Calculated properties

compound & case & functional & remark & quadrupole interaction constant eQV_zz/h for zirconium-91 [MHz] \\
\hline
monoclinic zirconia & Ti-on-Zr substitution adjacent to a Ga-on-Zr substitution, charge 0, spin 1/2, about C1 symmetry, nucleus: Zr with 7 O at 2.05 to 2.23 Å, 2.15 Å from the atom with the most spin & r2SCAN on HSE06 geometries & not checked against measurements; a lower, rearranged state exists & -30.5 \\